DD-RSH-CAM run on ilmenite-type LiNbO3 [R-3], Rh substituting for Nb, 1 in 8 finished: calculated occupied-unoccupied gap = 2.919 eV, net μ_spin per cell = 2 Bohr magnetons, maximum site-projected spin moment = 1.285 Bohr magnetons
HSE06 hybrid DFT run on tetragonal CsGdTe4 [P4/nbm], neutral Gd vacancy, 24-atom supercell finished: calculated occupied-unoccupied gap = 0.000 eV
HSE06 hybrid DFT run on Ag2TlAlS4 [I-4], Hg substituting for Ag (site 1 of 2), 1 in 8 finished: calculated occupied-unoccupied gap = 0.000 eV
DD-RSH-CAM run on orthorhombic copper metasilicate [Pmma] (remark: not the ground state) finished: calculated occupied-unoccupied gap = 6.948 eV, maximum site-projected spin moment = 0.885 Bohr magnetons
HSE06 hybrid DFT run on tetragonal In4Al3N7 [I-4m2], N-site C (site 3 of 4), x_C = 14.3% finished: calculated occupied-unoccupied gap = 0.000 eV
optB88-vdW run on tetragonal Cu2HgSnS4 [I-42m] finished: calculated occupied-unoccupied gap = 0.036 eV
PBE0 run on monoclinic Ca2In4O7N [Cm], close dopant pair finished: calculated occupied-unoccupied gap = 2.183 eV
DD-RSH-CAM run on rhombohedral Tl2HgGeBr6 [R3], Tl-site Pt (site 1 of 2), substituted fraction x = 1/6 finished: calculated occupied-unoccupied gap = 1.519 eV, net μ_spin per cell = 1 Bohr magnetons, maximum site-projected spin moment = 0.543 Bohr magnetons
DD-RSH-CAM run on monoclinic Ba2VPO7 [Cm], neutral interstitial Ba, 33-atom supercell finished: calculated occupied-unoccupied gap = 5.854 eV, net μ_spin per cell = 2 Bohr magnetons, maximum site-projected spin moment = 0.797 Bohr magnetons
PBEsol+D3(BJ) run on In2Ga5P3Sb4 [R3m], Ge substituting for Sb (site 1 of 4), 25% Ge finished: calculated occupied-unoccupied gap = 0.000 eV
DD-r2SCANH run on monoclinic Cd3AsI3 [Pm], As-site Sn, substituted fraction x = 1/4 finished: calculated occupied-unoccupied gap = 0.925 eV, net μ_spin per cell = 1 Bohr magnetons, maximum site-projected spin moment = 0.202 Bohr magnetons
optB86b-vdW run on Sb3Te2S [P-3m1], neutral B interstitial, 48-atom cell finished: calculated occupied-unoccupied gap = 0.000 eV